DFT results

Task: estimate the PBEsol result for the (11-20) surface of BaSrZnAs2 (P3m1) (8.7 Å film).
Answer: average nearest-neighbour interatomic distance 2.743 angstrom, separation of the film's two opposite outermost atomic planes 7.736 angstrom and min. internuclear distance 2.322 angstrom

Q: What does PBEsol+D3(BJ) give for an isolated sheet of H5As3O10 (P-1) (1-layer)?
A: The IP is 7.4 eV.

Task: estimate the PBEsol result for CdZn3O4 (Cm).
Answer: polycrystalline shear modulus in the Voigt-Reuss-Hill approximation 29.11 GPa and Young's modulus (Voigt–Reuss–Hill average) 81.39 GPa

Task: estimate the LDA (VWN) result for B substituting for N (site 1 of 3) in ZrTi4N5 (R-3m) (20% B).
Answer: density of states N(E) averaged over approximately EF ± 0.4 eV 0.375 states/eV per atom

Task: estimate the PBE+D3 result for Sb_Ge (site 3 of 3) in Ge3Si3N8 (Pm) (1/6 substitution) (remark: doubtful: it includes the strain energy of another functional's geometry).
Answer: substitution energy E_sub 4.0 eV

Task: estimate the r2SCAN result for a (001)-oriented Hf2TiC3 surface (I4/mmm) (13.5-Å-thick slab) (remark: doubtful).
Answer: E_vac − EF 4.0 eV

Task: estimate the MS2 result for a (110) surface slab of InN (about 11 Å thick, with aluminum in place of the outermost indium).
Answer: computed smallest direct gap 0.545 eV

Q: What does PBE+D3(BJ) give for an isolated sheet of YOI (P4/nmm) (layer count 2)?
A: The energy of cleavage is 0.3 J/m².

Q: What does PBE give for Mg_Li in LiFeAs (P4/nmm) (1/8 substitution) (remark: doubtful)?
A: The lattice constant a is 3.792 angstrom, the lattice parameter c is 6.149 angstrom, the doped-site bond distance d_avg, averaged over the 9 nearest neighbours is 2.788 angstrom and the lattice volume change on a per-atom basis is 1.132 %.

Q: What does PBEsol give for Au2CoSn (P4mm)?
A: The net magnetization is 0.3 μB/atom.

Task: estimate the PBE result for AgCuAl2O4 (P-6m2).
Answer: lattice constant a 2.901 angstrom and lattice parameter c 11.88 angstrom

Q: What does PBEsol give for Y2AsBr3 (P4/mmm)?
A: The density of states N(E) averaged over approximately EF ± 0.4 eV is 0.245 states/eV per atom.